Simulation summary

Within DFT (LDA), a (100)-cut slab of W3Ge2Si4 (film thickness ca. 12 Å, Miller indices {112} in the underlying tetragonal lattice, Ta substitution at the outermost Si positions) is found to have a calculated band gap of 0.00 eV. A nanosheet of NbMoS2Se2 was studied in WC, where its calculated band gap equals 0.00 eV. AlIn3N4 (space group Pm-3m) was studied in r2SCAN+D3(BJ) (remark: doubtful: it includes the strain energy of another functional's geometry), where its mixing energy relative to AlN and InN in the Fm-3m structure equals 213.0 meV per atom. Within DFT-PBEsol, a neutral La vacancy in LaNbO4 (space group I41/a) (24-atom cell) is found to have a total spin moment ms of the cell of 3 μ_B and a highest spin magnetic moment among all atomic sites of 0.386 μ_B. Within DFT-PBEsol, a CoCuAl3(11-20) slab (space group P3m1) (t_film = 8.1 Å) is found to have a workfunction of 4.67 eV. A silicon-for-cobalt substitution in spinel CuCo2S4 (12.5% Si substitution) was studied in DFT (LDA), where its density of states within about 0.4 eV of the Fermi energy equals 0.487 states/eV per atom. Within DFT-PBEsol, a nanosheet of Pt2SeS3 is found to have a highest zone-center phonon frequency of the computed cell of 338.5 cm⁻¹. A neutral W-on-V antisite (site 1 of 2) in NbWV2O8 (space group Cmm2) (24-atom cell) was studied in DFT-PBEsol, where its density of states within about 0.4 eV of the Fermi energy equals 0.406 states/eV per atom, its spin polarisation near the Fermi level equals 7.91 %, its total spin moment ms of the cell equals 3.694 μ_B and its highest spin magnetic moment among all atomic sites equals 1.497 μ_B. Within PET-OMat-S (machine-learned potential), Zr3VO8 (space group Immm) is found to have a lowest q = 0 optical phonon frequency ν_opt (minus sign if imaginary) of -102.3 cm⁻¹. GeSb2Se2Te2 (space group R3m) was studied in DFT-HSE06, where its calculated band gap equals 0.56 eV. Au4PbGe (space group I-4m2) was studied in DFT-r2SCAN, where its mixing energy relative to Au2Pb and Au2Ge in the Fd-3m structure equals -6.684 meV per atom. Within PBE+D3(BJ), VSSe (space group P6_3mc) is found to have a mean atomic volume of 17.9 Å³/atom. Within DFT-PBE, an YIn2N3(001) slab (space group Immm) (t_film = 19.9 Å) is found to have a surface energy per unit area of 1.90 J m-2. The (110) surface of FeAl (space group Pm-3m) (4.1 Å film) was studied in DFT-PBEsol, where its workfunction equals 4.29 eV. The (11-20) surface of CdHgSSe (space group R3m) (6.5 Å film) was studied in DFT-PBE, where its ionisation energy equals 5.61 eV. a Pt2GeSi(010) slab (space group P2_1/m) (t_film = 5.5 Å) was studied in DFT-PBEsol, where its surface energy per unit area equals 1.52 J m-2. a RuO2(001) slab (space group P4_2/mnm) (t_film = 20.1 Å) was studied in DFT-PBE, where its workfunction equals 4.35 eV. Experimentally, RuO2 (tetragonal, P42/mnm) has a work function of 5.2 eV. a MgPdO2(10-10) slab (space group R-3m) (t_film = 5.3 Å) was studied in DFT-r2SCAN (remark: doubtful: it includes the strain energy of another functional's geometry), where its surface energy per unit area equals 0.85 J m-2. Within DFT (LDA), an InAlAsSb(11-20) slab (space group P3m1) (t_film = 6.5 Å) is found to have an ionisation energy of 5.21 eV. Within DFT-r2SCAN, a neutral rhodium-site vacancy in spinel MnRh2O4 (28-atom simulation cell) is found to have an average nearest-neighbor outward relaxation at the defect site of 0.184 Å and a max. displacement of host atoms of 0.240 Å. Within PBEsol+D3(BJ), an InB2P3(100) slab (space group Imm2) (t_film = 6.8 Å) (remark: doubtful: it includes the strain energy of another functional's geometry) is found to have a surface energy per unit area of 1.28 J m-2. Within DFT-r2SCAN, a germanium-for-aluminum substitution in YAlO3 (space group R32) (on 1 of 8 sublattice sites) is found to have a total spin moment ms of the cell of 1 μ_B and a highest spin magnetic moment among all atomic sites of 0.187 μ_B. Within DFT-PBE, a FeB-type ZrGe(010) slab (t_film = 3.9 Å) is found to have a workfunction of 3.90 eV. Al3PAs2 (space group Cc) was studied in HSE06@PBE, where its calculated band gap equals 2.13 eV.